First-principles data

C29H20CoN2O3P in C2 by HSE06 → calculated electronic band gap 4.5 eV
tetragonal Mo1 W4 in No. 87 by r2SCAN → modulus of rigidity (G) 153 GPa, Young's modulus 395 GPa, ν 0.29, calculated density 17.4 g cm⁻³, B 311 GPa, universal anisotropy 0.05
BaPuS3 in Pnma by r2SCAN+rVV10 → n-type DOS effective mass 4.4 m0, N$_c$ at room temperature 2.4e+20 cm⁻³, energy separation to the next conduction band of the same spin 0.00 eV, energy separation to the opposite-spin conduction band minimum 1.19 eV, hole effective mass m$_p$* 1.8 m0, density-of-states mass m$_d$* for holes 1.2 m0
Ca3Ga2Sn2 in C2/m by r2SCAN → electric field gradient V$_{zz}$ at Ga 1.49 ×10²¹ V/m², quadrupole asymmetry parameter for gallium 0.39, magnitude of e²qQ/h at the Ga site 6.16 MHz, highest zero-field quadrupole resonance frequency of the Ga nuclei 3.16 MHz, electric field gradient V$_{zz}$ at Sn 14.8 ×10²¹ V/m², quadrupole asymmetry parameter for tin 0.33
orthorhombic Ir2 Rh1 in No. 71 by r2SCAN → modulus of rigidity (G) 215 GPa, Young's modulus 535 GPa, ν 0.24, calculated density 19.2 g cm⁻³, B 349 GPa, universal anisotropy 0.20
Ba3Pt4Bi4 in P-1 by r2SCAN+rVV10 → N(E$_F$) including spin-orbit coupling 0.54 per eV per atom
orthorhombic Ge2 Pd1 Pt1 in No. 31 by r2SCAN → ΔE$_f$ -0.5 eV atom⁻¹
tetragonal Fe2 Ga2 Ir1 Mn2 Ni1 in No. 115 by r2SCAN → iridium 5d occupation number per atom 8.1, centre of gravity of the occupied Ir 5d states with respect to the Fermi energy -3.22 eV, gallium 4s occupation number per atom 1.3, centre of gravity of the occupied Ga 4s states with respect to the Fermi energy -7.62 eV, gallium 4p occupation number per atom 2.7, centre of gravity of the occupied Ga 4p states with respect to the Fermi energy -3.90 eV
glaserite-type Rb$_3$LuV$_2$O$_8$ by r2SCAN → calculated minimum direct band gap 3.91 eV
monoclinic Au2 Cr1 in No. 12 by r2SCAN → ΔE$_f$ -0.1 eV atom⁻¹
orthorhombic Au6 Mg5 Mn1 in No. 71 by r2SCAN → calculated electronic band gap 0.0 eV
orthorhombic Br4 K1 Na3 in No. 65 by r2SCAN+rVV10 → distance to the convex hull 19 meV/atom, E$_{coh}$ 3.11 eV atom⁻¹, calculated density 3.17 g cm⁻³
VWCo6 in P-6m2 by r2SCAN → ε$_2$ at 0.5 eV excluding the intraband (Drude) term 46, ε$_2$ at 0.75 eV excluding the intraband (Drude) term 39, ε$_2$ at 1 eV excluding the intraband (Drude) term 45, ε$_2$ at 1.25 eV excluding the intraband (Drude) term 49, ε$_2$ at 1.5 eV excluding the intraband (Drude) term 56, ε$_2$ at 2 eV excluding the intraband (Drude) term 59
Ca3Pd2Zn2As4 in P-3m1 by r2SCAN → ΔE$_f$ -0.9 eV atom⁻¹
monoclinic C$_9$H$_{15}$NO in No. 4 by r2SCAN+rVV10 shifted to the HSE06 gap → direct-transition absorption onset at α = 1 × 10⁴ cm⁻¹ 6.51 eV, calculated absorption onset relative to the band gap 0.10 eV, direct-transition absorption onset at α = 10 × 10⁴ cm⁻¹ 6.65 eV, α$_{dir}$(589 nm) 0.00 per μm, theoretical maximum power conversion efficiency of a 0.5 μm thick solar cell from direct absorption 0.0 %
orthorhombic Al4 Co1 Nd1 in No. 51 by r2SCAN → mean interband ε″ (800–2500 nm) 32